Computed values

With r2SCAN+rVV10, we obtain for a 3-atom Mn cluster on bare GaAs(110) (unreacted with the surface) (remark: this method missed its lab check; may include a change of the surface itself; an atom lies within the surface; rests on an intact structure that is metastable against reacting with the surface) a total energy difference, heaped or upright configuration minus flat-lying configuration of 0.22 eV.

Calculations on CHCF2* → CCF2* + H* on Ir(100) with rev-vdW-DF2 (remark: the saddle has no imaginary mode on a rigid slab) yield a breaking C-H bond distance at the TS of 1.20 Å, a net Bader charge of the adsorbate at the transition state of -0.49 e and a zero-point energy contribution to the forward activation barrier of -0.11 eV.

Calculations on the gas-phase ligand exchange MoOCl4 + Ga(CH3)3 → MoO(CH3)Cl3 + Ga(CH3)2Cl with ωB97M-V//ωB97X-D3(BJ) yield an Eckart tunneling correction factor for the highest transition state at 100 °C of 1, an Eckart tunneling correction factor for the highest transition state at 200 °C of 1, an Eckart tunneling correction factor for the highest transition state at 300 °C of 1 and an Eckart tunneling correction factor for the highest transition state at 400 °C of 1.

With r2SCAN on HSE06 geometries, we obtain for a complex of oxygen-site nitrogen and yttrium-site calcium (N(O)–Ca(Y)) in cubic yttrium oxide (charge state +2, S = 1, Y site with 6 O neighbors at 2.28 Å on average, approximate C1 symmetry) a total calcium spin population of 0.02 electrons, a total nitrogen spin population of 1.29 electrons, a total oxygen spin population of 0.65 electrons and a total yttrium spin population of 0.04 electrons.

Calculations on the substitutional In-Mn pair (both on Ag sites) in Ag (silver) (space group Fm-3m, #225) (separated by 5.05 Å, their lattice sites by 5.03 Å, 2 host atoms adjacent to both, 108-site supercell) with r2SCAN yield a μ(In) of 0.00 Bohr magnetons and a μ(Mn) of 4.30 Bohr magnetons.

With LAK on r2SCAN+rVV10 geometries, we obtain for HfS2:Cl (space group P-3m1) with Cl substituting 1.04% of S, [Cl_S] = 3.1×10²⁰ cm⁻³ (layered crystal in bulk form, neutral dopant superlattice, r2SCAN+rVV10 cell parameters of the undoped host, SOC excluded) (remark: the same calculation in HSE06 missed its lab check) an electron conductivity effective mass of 0.724 m_e and an ωp (unscreened) of 0.769 eV.

With RPBE on rescaled r2SCAN geometries, we obtain for an extra He atom in amorphous Ti35Si22N43 (mean over cells, without zero-point energy) (remark: not checked against measurements; the glass itself settled at a site, which makes this unsure; a most stable site has a host atom moved to another place, and a lower one may have been missed; a lowest site has an imaginary mode, so a lower one may exist; for H in metallic glasses such barriers are mostly above the measured ones; a learned potential made the glass) a diffusivity activation energy (Ea) of 2.25 eV.

Calculations on a Nb adatom on Pd(100) with PBEsol yield a nearest-neighbour distance to Pd at the saddle point for the most facile hop of 2.23 Å, a height h at the TS of the most favorable hop, above the top atom of the clean surface of 1.44 Å, a Bader charge at the transition state of the lowest-barrier hop of 1.11 e and an unsigned Hirshfeld spin moment of the adatom in the transition state for the easiest hop of 0.00 Bohr magnetons.